Relaxed structures from a DFT study of the reaction N-H* + Ge(OEt)4 → N-Ge(OEt)3* + EtOH (first ligand exchange) on β-Si3N4(0001) with 6.0 NH2 and 6.0 NH per nm²

They can include metastable forms, forms that only their symmetry keeps from distorting, and reference structures, such as a clean host or a free molecule. Many lattices were held, and may come from another functional. Learned potentials proposed many of the starting structures, and made any amorphous part.

A slab (8 C, 1 Ge, 65 H, 69 N, 4 O and 45 Si atoms), relaxed in r2SCAN+rVV10 with the first 60 atoms held:
192
Lattice="13.1581 0 0 -6.5791 11.3953 0 0 0 27.5" pbc="T T F"
H 10.907 0.976 6
H 6.859 1.361 6
H 1.971 1.461 6
H 4.328 4.775 6
H 0.28 5.159 6
H 8.55 5.26 6
H -2.251 8.573 6
H 6.859 8.958 6
H 1.971 9.058 6
H 4.546 1.866 6.36
H -0.657 2.727 6.36
H 9.268 3.005 6.359
H -2.033 5.664 6.36
H 5.922 6.525 6.36
H 2.69 6.803 6.359
H 4.546 9.463 6.36
H -0.657 10.323 6.36
H -3.89 10.602 6.359
N 8.772 0 7.197
Si 10.487 0.212 7.197
Si 7.731 1.378 7.197
Si 1.52 2.207 7.197
N -0.203 2.392 7.197
N 4.609 2.426 7.197
N 8.752 2.779 7.197
N 2.193 3.798 7.197
Si 3.908 4.011 7.197
Si 1.152 5.177 7.197
Si 8.099 6.006 7.197
N -1.97 6.225 7.197
N 6.376 6.19 7.197
N 2.173 6.577 7.197
N -4.386 7.597 7.197
Si -2.672 7.809 7.197
Si 7.731 8.975 7.197
Si 1.52 9.804 7.197
N -0.203 9.989 7.197
N 4.609 10.023 7.197
N -4.406 10.375 7.197
N 4.386 0 8.649
N 10.985 1.02 8.649
N 1.97 1.372 8.649
N 6.782 1.406 8.649
Si 5.059 1.591 8.649
Si -1.152 2.42 8.649
Si 9.251 3.586 8.649
N -2.193 3.798 8.649
N 4.406 4.818 8.649
N 0.203 5.205 8.649
N 8.549 5.171 8.649
Si -1.52 5.39 8.649
Si 5.427 6.218 8.649
Si 2.672 7.384 8.649
N 4.386 7.597 8.649
N -2.173 8.617 8.649
N 1.97 8.969 8.649
N 6.782 9.003 8.649
Si 5.059 9.188 8.649
Si -1.152 10.017 8.649
Si -3.908 11.183 8.649
N 8.772 0.001 10.13
Si 10.493 0.201 10.101
Si 7.737 1.391 10.102
Si 1.506 2.208 10.102
N -0.218 2.393 10.093
N 4.616 2.413 10.094
N 8.759 2.792 10.094
N 2.193 3.798 10.133
Si 3.913 3.998 10.102
Si 1.159 5.189 10.102
Si 8.084 6.006 10.102
N -1.963 6.212 10.094
N 6.36 6.19 10.095
N 2.18 6.59 10.094
N -4.386 7.597 10.134
Si -2.665 7.797 10.101
Si 7.738 8.987 10.101
Si 1.506 9.806 10.101
N -0.219 9.989 10.094
N 4.617 10.01 10.093
N -4.398 10.389 10.095
N 10.994 1.003 11.553
N 1.951 1.375 11.556
N 6.795 1.423 11.557
Si 5.075 1.587 11.556
Si -1.162 2.409 11.553
Si 9.246 3.599 11.556
N -2.194 3.798 11.646
N 4.41 4.802 11.556
N 0.214 5.218 11.555
N 8.529 5.172 11.556
Si -1.505 5.385 11.555
Si 5.414 6.208 11.555
Si 2.664 7.402 11.556
N 4.384 7.597 11.647
N -2.167 8.599 11.556
N 1.952 8.975 11.552
N 6.794 9.016 11.555
Si 5.073 9.183 11.553
Si -1.16 10.004 11.558
Si -3.91 11.198 11.556
N -2.191 11.394 11.65
N -0.156 2.428 12.934
N 4.546 2.451 12.932
N 8.761 2.72 12.94
N -2.022 6.247 12.936
N 6.42 6.222 12.937
N 2.168 6.525 12.936
N -0.154 10.012 12.942
N 4.56 10.045 12.935
N -4.402 10.319 12.938
Si 10.482 0.228 13.017
Si 7.724 1.36 13.022
Si 1.536 2.211 13.017
Si 3.893 4.028 13.018
Si 1.141 5.163 13.019
Si 8.114 6.007 13.016
Si -2.685 7.821 13.014
Si 7.723 8.958 13.015
Si 1.544 9.807 13.019
N 8.777 0.001 13.176
N 2.19 3.801 13.186
N 8.77 7.596 13.183
H 4.117 1.817 13.608
H 9.532 2.657 13.608
H -0.494 3.112 13.614
H -2.445 5.614 13.616
H 2.917 6.494 13.628
H 6.083 6.905 13.618
H 4.113 9.408 13.598
H -3.641 10.267 13.617
H -0.481 10.713 13.611
N 10.937 1.116 14.425
N 6.699 1.296 14.407
N 2.095 1.373 14.423
N 4.342 4.928 14.426
N 0.136 5.095 14.425
N 8.672 5.168 14.423
N -2.237 8.724 14.421
N 6.713 8.893 14.419
N 2.123 8.986 14.416
H 1.781 0.419 14.543
H 11.921 1.341 14.505
H 5.998 2.023 14.473
H 8.365 4.208 14.522
H 5.327 5.131 14.54
H -0.534 5.842 14.549
H -1.251 8.933 14.522
H 6.026 9.632 14.506
H 1.795 8.054 14.626
H 2.277 9.551 15.241
H 10.58 0.69 15.276
H 7.16 1.16 15.299
H 2.016 1.901 15.282
H 3.937 4.577 15.285
H 0.632 4.894 15.284
H 8.559 5.686 15.285
H -2.631 8.369 15.282
H 7.21 8.737 15.286
H 9.161 2.256 15.907
H 0.168 10.357 15.964
H 3.969 8.278 16.271
H -2.197 10.921 16.381
H 5.247 10.4 16.529
H 8.07 3.351 16.773
O 3.294 10.874 16.795
C 8.75 2.5 16.893
H -0.606 9.054 16.868
C -0.294 10.103 16.926
C 4.456 10.145 17.243
C -1.474 11.007 17.198
H 5.429 0.654 17.257
O 7.909 1.422 17.347
C 4.214 8.653 17.268
H 10.426 3.699 17.46
H 5.114 8.136 17.615
C 9.868 2.843 17.85
Ge 2.004 11.296 17.926
H 10.572 2.01 17.953
H 3.395 8.406 17.952
O 0.677 10.153 17.99
H -1.961 10.734 18.138
H 4.758 10.51 18.231
H 9.483 3.093 18.841
O 2.725 11.309 19.528
H 6.809 1.002 19.986
H 1.307 10.217 20.589
C 1.866 11.156 20.669
C 7.496 0.929 20.835
H 8.049 1.868 20.911
H 2.54 11.08 21.527
H 6.898 0.803 21.742

A slab (6 C, 1 Ge, 59 H, 69 N, 3 O and 45 Si atoms), relaxed in r2SCAN+rVV10 with the first 60 atoms held:
183
Lattice="13.1581 0 0 -6.5791 11.3953 0 0 0 27.5" pbc="T T F"
H 10.907 0.976 6
H 6.859 1.361 6
H 1.971 1.461 6
H 4.328 4.775 6
H 0.28 5.159 6
H 8.55 5.26 6
H -2.251 8.573 6
H 6.859 8.958 6
H 1.971 9.058 6
H 4.546 1.866 6.36
H -0.657 2.727 6.36
H 9.269 3.005 6.359
H -2.033 5.664 6.36
H 5.922 6.525 6.36
H 2.689 6.803 6.359
H 4.546 9.463 6.36
H -0.657 10.323 6.36
H -3.89 10.602 6.359
N 8.772 0 7.197
Si 10.487 0.212 7.197
Si 7.731 1.379 7.197
Si 1.52 2.207 7.197
N -0.203 2.392 7.197
N 4.609 2.426 7.197
N 8.752 2.779 7.197
N 2.193 3.798 7.197
Si 3.908 4.011 7.197
Si 1.152 5.177 7.197
Si 8.099 6.006 7.197
N -1.97 6.225 7.197
N 6.376 6.191 7.197
N 2.173 6.577 7.197
N -4.386 7.597 7.197
Si -2.672 7.809 7.197
Si 7.731 8.975 7.197
Si 1.52 9.804 7.197
N -0.203 9.989 7.197
N 4.609 10.023 7.197
N -4.406 10.375 7.197
N 4.386 0 8.649
N 10.985 1.02 8.649
N 1.97 1.372 8.649
N 6.783 1.406 8.649
Si 5.059 1.591 8.649
Si -1.152 2.42 8.649
Si 9.251 3.586 8.649
N -2.193 3.799 8.649
N 4.406 4.818 8.649
N 0.203 5.205 8.649
N 8.549 5.171 8.649
Si -1.52 5.389 8.649
Si 5.427 6.218 8.649
Si 2.672 7.384 8.649
N 4.386 7.597 8.649
N -2.173 8.617 8.649
N 1.97 8.969 8.649
N 6.782 9.003 8.649
Si 5.059 9.188 8.649
Si -1.152 10.017 8.649
Si -3.908 11.183 8.649
Si 10.491 0.201 10.1
Si 7.739 1.39 10.101
Si 1.505 2.209 10.101
N -0.219 2.394 10.094
N 4.617 2.414 10.094
N 8.761 2.792 10.094
N 2.192 3.8 10.131
Si 3.913 3.998 10.1
Si 1.159 5.19 10.102
Si 8.086 6.007 10.101
N -1.96 6.211 10.094
N 6.361 6.19 10.094
N 2.182 6.591 10.096
N -4.385 7.596 10.13
Si -2.664 7.796 10.1
Si 7.74 8.986 10.101
Si 1.505 9.803 10.101
N -0.219 9.987 10.093
N 4.616 10.009 10.095
N -4.399 10.39 10.094
N 2.192 11.393 10.128
N 10.986 1.005 11.549
N 4.384 0.002 11.642
N 1.953 1.379 11.554
N 6.796 1.421 11.552
Si 5.078 1.587 11.555
Si -1.164 2.407 11.555
Si 9.245 3.6 11.557
N -2.193 3.798 11.648
N 4.41 4.802 11.554
N 0.216 5.225 11.558
N 8.533 5.175 11.554
Si -1.506 5.385 11.557
Si 5.418 6.205 11.555
Si 2.671 7.4 11.557
N -2.167 8.6 11.554
N 1.946 8.969 11.56
N 6.798 9.011 11.554
Si 5.08 9.186 11.554
Si -1.167 10.008 11.551
Si -3.913 11.201 11.554
N 4.389 7.598 11.652
N -0.158 2.413 12.935
N 4.568 2.451 12.937
N 8.746 2.731 12.94
N 6.423 6.217 12.937
N -2.019 6.25 12.938
N -0.163 10.029 12.931
N 4.581 10.063 12.932
N -4.406 10.327 12.936
Si 10.48 0.235 13.016
Si 7.718 1.367 13.023
Si 1.535 2.207 13.018
Si 3.899 4.017 13.013
Si 1.145 5.157 13.019
Si 8.118 6.009 13.016
N 2.191 6.518 12.95
Si -2.682 7.825 13.016
Si 7.725 8.965 13.019
Si 1.528 9.829 13.007
N 8.775 0.005 13.159
N 2.194 3.797 13.179
N -4.385 7.599 13.179
H 4.164 1.817 13.627
H 9.505 2.677 13.622
H -0.511 3.068 13.634
H -2.451 5.618 13.614
H 2.991 6.393 13.579
H 6.091 6.912 13.609
H -3.649 10.282 13.62
H -0.497 10.719 13.608
H 4.298 9.437 13.681
H 1.883 7.938 14.315
N 10.889 1.131 14.429
N 6.734 1.264 14.429
N 2.098 1.378 14.426
N 4.334 4.933 14.414
N 0.142 5.095 14.423
N 8.68 5.178 14.425
N -2.238 8.731 14.418
N 6.745 8.874 14.436
N 1.979 8.95 14.427
H 5.317 5.14 14.539
H -0.549 5.826 14.534
H -1.258 8.953 14.542
H 1.782 0.425 14.556
H 11.87 1.284 14.62
H 6.083 2.007 14.633
H 8.373 4.223 14.555
H 6.071 9.592 14.664
H 7.223 0.913 15.247
H 10.392 0.811 15.253
H 2.021 1.912 15.282
H 3.912 4.61 15.275
H 0.633 4.909 15.288
H 8.611 5.712 15.282
H -2.662 8.413 15.28
H 7.247 8.574 15.261
H 5.461 7.088 16.123
Ge 2.469 9.465 16.057
H 0.276 7.554 16.213
O 4.224 9.455 16.3
O 1.95 11.134 16.384
H -0.448 9.872 16.821
H 3.938 6.806 16.986
C 4.935 7.246 17.068
H 9.939 1.89 17.214
C 0.478 7.952 17.219
O 1.839 8.383 17.317
C 4.834 8.727 17.369
H -1.528 8.668 17.542
H 5.834 9.163 17.489
C -0.505 9.057 17.55
C 8.677 0.216 17.73
H 10.823 0.425 17.683
H 7.792 0.829 17.94
C 9.94 1.034 17.895
H 5.475 6.73 17.869
H 0.376 7.124 17.928
H 4.288 8.889 18.307
H 2.082 10.772 18.438
H -0.303 9.467 18.543
H 10.015 1.411 18.919

A slab (6 C, 1 Ge, 59 H, 69 N, 3 O and 45 Si atoms), relaxed in r2SCAN+rVV10 with the first 60 atoms held:
183
Lattice="13.1581 0 0 -6.5791 11.3953 0 0 0 27.5" pbc="T T F"
H 10.907 0.976 6
H 6.859 1.361 6
H 1.971 1.461 6
H 4.328 4.775 6
H 0.28 5.159 6
H 8.55 5.26 6
H -2.251 8.573 6
H 6.859 8.958 6
H 1.971 9.058 6
H 4.546 1.866 6.36
H -0.657 2.727 6.36
H 9.269 3.005 6.359
H -2.033 5.664 6.36
H 5.922 6.525 6.36
H 2.689 6.803 6.359
H 4.546 9.463 6.36
H -0.657 10.323 6.36
H -3.89 10.602 6.359
N 8.772 0 7.197
Si 10.487 0.212 7.197
Si 7.731 1.379 7.197
Si 1.52 2.207 7.197
N -0.203 2.392 7.197
N 4.609 2.426 7.197
N 8.752 2.779 7.197
N 2.193 3.798 7.197
Si 3.908 4.011 7.197
Si 1.152 5.177 7.197
Si 8.099 6.006 7.197
N -1.97 6.225 7.197
N 6.376 6.191 7.197
N 2.173 6.577 7.197
N -4.386 7.597 7.197
Si -2.672 7.809 7.197
Si 7.731 8.975 7.197
Si 1.52 9.804 7.197
N -0.203 9.989 7.197
N 4.609 10.023 7.197
N -4.406 10.375 7.197
N 4.386 0 8.649
N 10.985 1.02 8.649
N 1.97 1.372 8.649
N 6.783 1.406 8.649
Si 5.059 1.591 8.649
Si -1.152 2.42 8.649
Si 9.251 3.586 8.649
N -2.193 3.799 8.649
N 4.406 4.818 8.649
N 0.203 5.205 8.649
N 8.549 5.171 8.649
Si -1.52 5.389 8.649
Si 5.427 6.218 8.649
Si 2.672 7.384 8.649
N 4.386 7.597 8.649
N -2.173 8.617 8.649
N 1.97 8.969 8.649
N 6.782 9.003 8.649
Si 5.059 9.188 8.649
Si -1.152 10.017 8.649
Si -3.908 11.183 8.649
Si 10.492 0.201 10.101
Si 7.739 1.391 10.101
Si 1.505 2.208 10.101
N -0.219 2.394 10.095
N 4.616 2.413 10.095
N 8.761 2.792 10.095
N 2.193 3.799 10.132
Si 3.914 3.998 10.1
Si 1.159 5.187 10.1
Si 8.087 6.007 10.102
N -1.961 6.212 10.095
N 6.361 6.189 10.093
N 2.183 6.587 10.092
N -4.386 7.597 10.13
Si -2.665 7.798 10.103
Si 7.739 8.987 10.1
Si 1.504 9.805 10.097
N -0.22 9.988 10.094
N 4.616 10.009 10.094
N -4.4 10.39 10.094
N 2.192 11.394 10.125
Si 2.673 7.397 11.548
N 1.948 8.965 11.55
N 4.383 0.002 11.646
N 10.991 1.004 11.553
N 1.952 1.378 11.556
N 6.794 1.422 11.552
Si 5.077 1.587 11.556
Si -1.163 2.408 11.558
Si 9.246 3.601 11.559
N 4.412 4.801 11.555
N 0.217 5.222 11.556
N 8.534 5.176 11.556
Si -1.505 5.388 11.559
Si 5.42 6.205 11.555
N 4.389 7.596 11.648
N -2.172 8.601 11.556
N 6.794 9.016 11.554
Si 5.076 9.185 11.554
Si -1.168 10.006 11.555
Si -3.914 11.2 11.556
N -2.192 3.8 11.651
N -0.157 2.415 12.94
N 4.575 2.451 12.943
N 8.747 2.73 12.94
N 6.424 6.219 12.937
N -2.011 6.258 12.94
N 2.197 6.512 12.94
N -0.165 10.014 12.934
N 4.562 10.052 12.933
N -4.409 10.327 12.939
Si 10.474 0.232 13.018
Si 7.718 1.366 13.02
Si 1.537 2.207 13.02
Si 3.903 4.017 13.015
Si 1.146 5.154 13.015
Si 8.121 6.009 13.019
Si -2.678 7.83 13.026
Si 7.724 8.961 13.015
Si 1.527 9.826 12.993
N 8.769 0.003 13.144
N 2.198 3.796 13.179
N -4.386 7.6 13.179
H 4.164 1.817 13.63
H 9.504 2.673 13.625
H -0.507 3.077 13.634
H -2.423 5.626 13.629
H 2.996 6.386 13.568
H 6.088 6.904 13.616
H 4.171 9.421 13.631
H -3.643 10.272 13.614
H -0.513 10.675 13.631
H 1.888 7.924 14.219
N 10.882 1.116 14.438
N 6.748 1.258 14.438
N 2.107 1.383 14.428
N 4.335 4.939 14.418
N 0.149 5.099 14.422
N 8.679 5.177 14.427
N -2.271 8.731 14.438
N 2.043 8.927 14.383
N 6.719 8.893 14.425
H 5.319 5.139 14.548
H -0.51 5.855 14.549
H 1.802 0.429 14.566
H 11.858 1.306 14.617
H 6.089 1.993 14.649
H 8.38 4.219 14.552
H 6.072 9.661 14.56
H -1.311 8.924 14.687
H 10.395 0.766 15.257
H 7.254 0.931 15.253
H 2.045 1.922 15.283
H 3.91 4.607 15.275
H 0.649 4.902 15.279
H 8.617 5.704 15.288
H -2.803 8.476 15.26
H 7.228 8.692 15.276
H 4.152 7.787 15.747
Ge 1.765 9.343 16.095
O 2.279 11.023 16.383
O 0.083 9.231 16.634
H -1.186 6.879 16.662
C 4.056 8.059 16.806
H 8.576 2.186 16.94
H 4.609 8.998 16.957
H 0.496 6.575 17.15
O 2.677 8.249 17.154
H 5.678 6.798 17.436
H 10.151 1.65 17.537
H 4.083 6.028 17.51
C -0.457 7.007 17.467
C 8.592 0.164 17.686
C 9.074 1.597 17.715
C 4.624 6.963 17.677
C -0.279 8.475 17.793
H 7.515 0.113 17.894
H -1.221 8.908 18.15
H -0.808 6.457 18.346
H 2.53 10.961 18.45
H 0.469 8.599 18.586
H 8.862 2.052 18.686
H 4.542 7.223 18.735

A slab (6 C, 1 Ge, 59 H, 69 N, 3 O and 45 Si atoms), relaxed in r2SCAN+rVV10 with the first 60 atoms held:
183
Lattice="13.1581 0 0 -6.5791 11.3953 0 0 0 27.5" pbc="T T F"
H 10.907 0.976 6
H 6.859 1.361 6
H 1.971 1.461 6
H 4.328 4.775 6
H 0.28 5.159 6
H 8.55 5.26 6
H -2.251 8.573 6
H 6.859 8.958 6
H 1.971 9.058 6
H 4.546 1.866 6.36
H -0.657 2.727 6.36
H 9.269 3.005 6.359
H -2.033 5.664 6.36
H 5.922 6.525 6.36
H 2.689 6.803 6.359
H 4.546 9.463 6.36
H -0.657 10.323 6.36
H -3.89 10.602 6.359
N 8.772 0 7.197
Si 10.487 0.212 7.197
Si 7.731 1.379 7.197
Si 1.52 2.207 7.197
N -0.203 2.392 7.197
N 4.609 2.426 7.197
N 8.752 2.779 7.197
N 2.193 3.798 7.197
Si 3.908 4.011 7.197
Si 1.152 5.177 7.197
Si 8.099 6.006 7.197
N -1.97 6.225 7.197
N 6.376 6.191 7.197
N 2.173 6.577 7.197
N -4.386 7.597 7.197
Si -2.672 7.809 7.197
Si 7.731 8.975 7.197
Si 1.52 9.804 7.197
N -0.203 9.989 7.197
N 4.609 10.023 7.197
N -4.406 10.375 7.197
N 4.386 0 8.649
N 10.985 1.02 8.649
N 1.97 1.372 8.649
N 6.783 1.406 8.649
Si 5.059 1.591 8.649
Si -1.152 2.42 8.649
Si 9.251 3.586 8.649
N -2.193 3.799 8.649
N 4.406 4.818 8.649
N 0.203 5.205 8.649
N 8.549 5.171 8.649
Si -1.52 5.389 8.649
Si 5.427 6.218 8.649
Si 2.672 7.384 8.649
N 4.386 7.597 8.649
N -2.173 8.617 8.649
N 1.97 8.969 8.649
N 6.782 9.003 8.649
Si 5.059 9.188 8.649
Si -1.152 10.017 8.649
Si -3.908 11.183 8.649
Si 10.491 0.201 10.101
Si 7.739 1.389 10.101
Si 1.505 2.208 10.101
N -0.219 2.394 10.095
N 4.617 2.413 10.094
N 8.761 2.791 10.094
N 2.192 3.8 10.13
Si 3.913 3.998 10.1
Si 1.158 5.189 10.102
Si 8.086 6.006 10.101
N -1.961 6.211 10.095
N 6.36 6.19 10.094
N 2.182 6.59 10.095
N -4.385 7.596 10.129
Si -2.664 7.797 10.1
Si 7.74 8.986 10.099
Si 1.505 9.803 10.101
N -0.219 9.987 10.093
N 4.615 10.009 10.094
N -4.399 10.389 10.093
N 2.192 11.392 10.127
N 4.385 0.001 11.643
N 10.988 1.005 11.552
N 1.954 1.378 11.554
N 6.796 1.42 11.552
Si 5.079 1.586 11.554
Si -1.163 2.407 11.557
Si 9.246 3.6 11.557
N 4.41 4.8 11.555
N 0.215 5.223 11.559
N 8.531 5.174 11.554
Si -1.506 5.387 11.559
Si 5.417 6.204 11.556
Si 2.669 7.398 11.555
N -2.168 8.601 11.552
N 1.946 8.967 11.559
N 6.795 9.012 11.551
Si 5.077 9.185 11.553
Si -1.165 10.007 11.553
Si -3.913 11.2 11.553
N -2.193 3.799 11.65
N 4.387 7.597 11.653
N -0.158 2.41 12.938
N 4.572 2.449 12.938
N 8.746 2.731 12.94
N 6.42 6.214 12.939
N -2.021 6.255 12.94
N 2.191 6.512 12.946
N -0.161 10.026 12.936
N 4.575 10.06 12.932
N -4.41 10.327 12.933
Si 10.478 0.235 13.02
Si 7.719 1.367 13.021
Si 1.536 2.204 13.02
Si 3.901 4.014 13.014
Si 1.144 5.152 13.019
Si 8.116 6.006 13.016
Si -2.69 7.828 13.013
Si 7.722 8.965 13.014
Si 1.533 9.826 13.009
N 8.774 0.003 13.153
N 2.196 3.794 13.18
N 8.766 7.597 13.175
H 4.169 1.814 13.629
H 9.502 2.678 13.625
H -0.51 3.063 13.638
H -2.455 5.621 13.614
H 2.987 6.394 13.579
H 6.09 6.906 13.613
H -3.654 10.278 13.619
H -0.488 10.727 13.604
H 4.233 9.427 13.652
H 1.857 7.93 14.288
N 10.881 1.122 14.44
N 6.742 1.259 14.433
N 2.102 1.377 14.427
N 4.339 4.925 14.42
N 0.142 5.091 14.423
N 8.681 5.181 14.426
N -2.26 8.752 14.406
N 2.014 8.935 14.411
N 6.732 8.888 14.427
H 5.323 5.123 14.546
H -0.553 5.817 14.533
H -1.285 8.999 14.512
H 1.786 0.427 14.568
H 11.857 1.291 14.639
H 6.093 2.003 14.644
H 8.379 4.226 14.565
H 6.095 9.647 14.628
H 7.244 0.918 15.246
H 10.372 0.801 15.257
H 2.041 1.917 15.28
H 3.913 4.596 15.277
H 0.63 4.904 15.29
H 8.621 5.719 15.281
H -2.658 8.424 15.276
H 7.234 8.608 15.26
H 4.703 7.536 15.512
H -0.02 7.701 15.859
Ge 2.324 9.399 16.11
O 2.088 11.135 16.364
C 4.403 7.73 16.55
O 3.971 9.093 16.675
H 3.579 7.044 16.798
C 0.009 8.118 16.875
H -0.606 9.031 16.87
O 1.352 8.433 17.242
H 5.985 6.505 17.342
H 6.345 8.245 17.311
C 5.562 7.504 17.49
H 9.246 1.213 17.647
H -1.57 6.846 17.593
C 8.766 0.229 17.713
H 6.744 0.974 17.733
H 0.062 6.207 17.864
C -0.545 7.117 17.862
C 7.396 0.345 18.345
H 2.843 10.978 18.31
H 0.357 10.754 18.447
H 5.243 7.597 18.531
H -0.547 7.529 18.874
H 7.471 0.795 19.34

A slab (6 C, 1 Ge, 59 H, 69 N, 3 O and 45 Si atoms), relaxed in r2SCAN+rVV10 with the first 60 atoms held:
183
Lattice="13.1581 0 0 -6.5791 11.3953 0 0 0 27.5" pbc="T T F"
H 10.907 0.976 6
H 6.859 1.361 6
H 1.971 1.461 6
H 4.328 4.775 6
H 0.28 5.159 6
H 8.55 5.26 6
H -2.251 8.573 6
H 6.859 8.958 6
H 1.971 9.058 6
H 4.546 1.866 6.36
H -0.657 2.727 6.36
H 9.268 3.005 6.359
H -2.033 5.664 6.36
H 5.922 6.525 6.36
H 2.69 6.803 6.359
H 4.546 9.463 6.36
H -0.657 10.323 6.36
H -3.89 10.602 6.359
N 8.772 0 7.197
Si 10.487 0.212 7.197
Si 7.731 1.378 7.197
Si 1.52 2.207 7.197
N -0.203 2.392 7.197
N 4.609 2.426 7.197
N 8.752 2.779 7.197
N 2.193 3.798 7.197
Si 3.908 4.011 7.197
Si 1.152 5.177 7.197
Si 8.099 6.006 7.197
N -1.97 6.225 7.197
N 6.376 6.19 7.197
N 2.173 6.577 7.197
N -4.386 7.597 7.197
Si -2.672 7.809 7.197
Si 7.731 8.975 7.197
Si 1.52 9.804 7.197
N -0.203 9.989 7.197
N 4.609 10.023 7.197
N -4.406 10.375 7.197
N 4.386 0 8.649
N 10.985 1.02 8.649
N 1.97 1.372 8.649
N 6.782 1.406 8.649
Si 5.059 1.591 8.649
Si -1.152 2.42 8.649
Si 9.251 3.586 8.649
N -2.193 3.798 8.649
N 4.406 4.818 8.649
N 0.203 5.205 8.649
N 8.549 5.171 8.649
Si -1.52 5.39 8.649
Si 5.427 6.218 8.649
Si 2.672 7.384 8.649
N 4.386 7.597 8.649
N -2.173 8.617 8.649
N 1.97 8.969 8.649
N 6.782 9.003 8.649
Si 5.059 9.188 8.649
Si -1.152 10.017 8.649
Si -3.908 11.183 8.649
Si 10.492 0.201 10.101
Si 7.739 1.39 10.101
Si 1.505 2.208 10.102
N -0.22 2.394 10.096
N 4.615 2.413 10.094
N 8.762 2.791 10.095
N 2.192 3.799 10.131
Si 3.913 3.998 10.101
Si 1.158 5.188 10.102
Si 8.087 6.007 10.101
N -1.961 6.212 10.095
N 6.361 6.19 10.094
N 2.183 6.588 10.094
N -4.385 7.597 10.129
Si -2.664 7.798 10.101
Si 7.739 8.987 10.099
Si 1.505 9.804 10.1
N -0.219 9.988 10.095
N 4.615 10.009 10.095
N -4.4 10.39 10.094
N 2.192 11.393 10.126
N 4.384 0.002 11.645
N 10.989 1.004 11.554
N 1.953 1.378 11.555
N 6.794 1.422 11.551
Si 5.077 1.588 11.556
Si -1.163 2.407 11.559
Si 9.246 3.601 11.558
N 4.411 4.801 11.555
N 0.216 5.224 11.558
N 8.534 5.176 11.555
Si -1.506 5.388 11.559
Si 5.419 6.204 11.556
Si 2.671 7.396 11.553
N -2.169 8.602 11.553
N 1.946 8.964 11.558
N 6.793 9.014 11.551
Si 5.075 9.185 11.554
Si -1.166 10.008 11.555
Si -3.914 11.201 11.555
N -2.192 3.8 11.652
N 4.388 7.596 11.65
N -0.158 2.411 12.941
N 4.574 2.452 12.942
N 8.746 2.731 12.941
N 6.423 6.216 12.939
N -2.016 6.257 12.942
N 2.197 6.513 12.947
N -0.166 10.022 12.939
N 4.565 10.054 12.935
N -4.411 10.326 12.936
Si 10.472 0.232 13.019
Si 7.717 1.367 13.019
Si 1.537 2.206 13.021
Si 3.903 4.017 13.015
Si 1.146 5.154 13.018
Si 8.119 6.008 13.017
Si -2.682 7.832 13.017
Si 7.724 8.961 13.01
Si 1.528 9.824 13.004
N 8.767 0.003 13.145
N 2.197 3.796 13.178
N -4.387 7.598 13.175
H 4.163 1.818 13.629
H 9.504 2.673 13.623
H -0.506 3.071 13.638
H -2.453 5.625 13.616
H 3 6.381 13.57
H 6.087 6.902 13.617
H 4.181 9.424 13.637
H -3.647 10.267 13.613
H -0.498 10.716 13.613
H 1.923 7.93 14.251
N 10.875 1.115 14.441
N 6.742 1.259 14.432
N 2.107 1.379 14.426
N 4.332 4.939 14.417
N 0.142 5.094 14.42
N 8.686 5.181 14.426
N -2.275 8.751 14.417
N 2.043 8.938 14.407
N 6.723 8.888 14.421
H -0.558 5.82 14.505
H 1.805 0.424 14.558
H 11.847 1.3 14.64
H 6.083 1.993 14.645
H 8.384 4.224 14.558
H 5.315 5.141 14.551
H -1.316 9.011 14.602
H 6.091 9.664 14.574
H 7.243 0.919 15.246
H 10.358 0.798 15.255
H 2.043 1.913 15.282
H 3.898 4.623 15.274
H 0.64 4.955 15.291
H 8.627 5.714 15.283
H -2.748 8.461 15.262
H 7.239 8.67 15.264
H 4.293 7.964 15.823
H -0.56 7.363 16.141
Ge 1.774 9.375 16.125
O 2.141 11.095 16.363
O 0.146 9.201 16.801
H 4.73 10.229 16.776
H 8.635 2.254 16.937
C 4.135 8.15 16.895
C -0.343 7.886 17.083
O 2.747 8.337 17.181
H 6.029 9.124 17.257
H 4.433 7.241 17.431
H -2.321 8.669 17.408
C 4.961 9.333 17.361
H 10.16 1.607 17.562
H 0.415 7.306 17.625
C 8.497 0.236 17.677
C 9.078 1.63 17.719
H 7.42 0.251 17.887
C -1.602 8.017 17.91
H -2.063 7.037 18.064
H 4.755 9.546 18.413
H 2.394 10.989 18.431
H 8.88 2.096 18.688
H -1.38 8.455 18.886
